{"formula": "gaseous Si(nBu)Cl3", "case": "name: butyltrichlorosilane", "xc": "binary-encounter-Bethe (BEB) theory on G0W0 levels//ωB97X-D3(BJ)", "remark": "not checked against measurements", "total electron-impact ionization cross section Q_ion(12 eV) [Å²]": 0.115, "total electron-impact ionization cross section Q_ion(15 eV) [Å²]": 2.61, "total electron-impact ionization cross section Q_ion(20 eV) [Å²]": 8.43, "total electron-impact ionization cross section Q_ion(30 eV) [Å²]": 16.6, "total electron-impact ionization cross section Q_ion(50 eV) [Å²]": 23.1, "total electron-impact ionization cross section Q_ion(70 eV) [Å²]": 24.2}
{"formula": "gallium zinc oxide (amorphous, 1 Ga per 2 Zn)", "case": "O atom (of a hydroxyl; neighbours Ga at 1.85 Å (which has 4 O), Zn at 2.00 Å (4 O), Zn at 2.32 Å (5 O); H at 1.002 Å; 1.0 Å from the defect) at interstitial H (charge +1; as a hydroxyl; nearest metals Zn at 2.2 Å, Ga at 2.5 Å, Zn at 2.5 Å, Zn at 2.9 Å and Ga at 3.0 Å), spectrum broadened by 1 eV, photon energies calibrated using the experimental ZnO peak", "xc": "r2SCAN with half a core hole", "remark": "not checked against measurements; a learned potential made the glass", "O K-edge absorption cross section at the 1st of 2 peaks [Mb]": 1.41, "cross section at the 2nd of 2 maxima in the O K-edge NEXAFS [Mb]": 1.32}
{"formula": "substitutional Rh at the Si site 4.9 Å below the Ni/Si-terminated NiSi(111) surface", "case": "lattice parameters b < a < c", "xc": "RPBE on rescaled rev-vdW-DF2 geometries", "remark": "the same calculation in rev-vdW-DF2 missed its lab check on pure metals", "substitution energy of Rh for Si relative to bulk Rh and bulk Si [eV]": 1.50}
{"formula": "vitreous Na₂Si₂O₅", "case": "reaction Na-O + NH3 → Na-NH2 + H-O of one molecule with one Na-O bond, avg. over 3 typical bond sites", "xc": "PBE0-D3(BJ) on r2SCAN+rVV10 geometries", "remark": "the same calculation in r2SCAN+rVV10 missed its lab check on reaction energies; a learned potential made the glass; the search is unsure in glasses with a metal; many such bonds gave no path; at some sites the attacked bond doesn't fully break; at some sites it includes a lasting rearrangement of the glass", "E(product) − E(empty glass) − E(free molecule) [eV]": 1.48}
{"formula": "MoSi2", "sg": "I4/mmm", "case": "P trapped at a vacancy of Mo, P next to 7 Si and 1 Mo, including the vacancy's formation, P taken from P2 gas, removed Mo referred to the pure element", "xc": "PBEsol on rescaled r2SCAN geometries", "remark": "not checked against measurements; vacancy energies converge slowly with the cell's size in this crystal", "E_sol (no ZPE) [eV]": 4.14, "solution energy E_sol with r²SCAN ZPE [eV]": 4.17}
{"formula": "hydroxylated hexagonal La2O3(0001), with 10.0 OH per nm²", "case": "O atom (in C5H7O2; bonded to C, and to La of the surface) of reacted acetylacetone (enol) (split into C5H7O2 (on La) and H (on O)), coverage 0.83 per nm²", "xc": "r2SCAN+rVV10", "remark": "one of several forms of this termination; the surface is metastable, as it has a lower form; other products may be lower", "oxygen–carbon bond length [Å]": 1.26, "adsorbate–surface O–La bond length [Å]": 2.57, "height z (z = 0 at the top heavy atom of the adsorbate-free surface) [Å]": 0.7}
{"formula": "adsorbate-free Ir(111)", "case": "band of the Si-H stretch of SiH bonded to Cl and two Ir (one mode per cell) at the reacting site before the step SiH2Cl* → SiH2* + Cl* (earlier: SiH2Cl2 dissociates at its bond to Cl), A_cell = 1.0 nm²", "xc": "rev-vdW-DF2", "remark": "such values missed their lab check in r2SCAN+rVV10; one H had left the Si atom beforehand, which the equation doesn't show", "harmonic frequency [1/cm]": 2152}
{"formula": "indium zinc oxide (amorphous, 2 In per 1 Zn)", "case": "O atom (neighbours Zn at 1.83 Å (which has 3 O), Zn at 1.97 Å (5 O), In at 2.04 Å (4 O); 2.59 Å from the defect) at an O vacancy (charge +2; the missing O was bonded to 1 In and 3 Zn; nearest metals Zn at 1.9 Å, Zn at 2.3 Å, Zn at 2.4 Å, In at 2.5 Å and In at 3.3 Å)", "xc": "r²SCAN", "remark": "such values missed their lab check; a learned potential made the glass", "C_Q(¹⁷O) [MHz]": 5.53, "asymmetry ηQ of the quadrupole coupling tensor": 0.53}